{"compound": "Zn₂LaBaSr₈", "space_group": "I4/mmm", "method": "LDA", "remark": "doubtful: it includes the strain energy of another functional's geometry", "mixing enthalpy with respect to P4/mmm Sr₄LaZn and P4/mmm Sr₄BaZn [meV atom⁻¹]": 24.70}